Computed values

r2SCAN+U run on Ni2VO3(PO4) (Cm) finished: m*h (4° off [10−1]) = 1.6 m_e, hole effective mass along b = 3.9 m_e, m*h (20° off [101]) = 6.6 m_e
r2SCAN+rVV10 run on CuC6N2H4SCl (Ima2, #46) finished: hole effective mass along b = 2.9 m_e, hole effective mass along a = 13 m_e
r2SCAN+rVV10 run on HgInSeBr (P3m1, #156) finished: mh (∥ ab) = 3.2 m_e, m*h,∥c = 0.21 m_e
DFT-r2SCAN run on Sr(BF4)2 (C2/m, #12) finished: hole effective mass along b = 4.7 m_e, m*h (19° off [10−1]) = 15 m_e, m*h (8° off [101]) = 37 m_e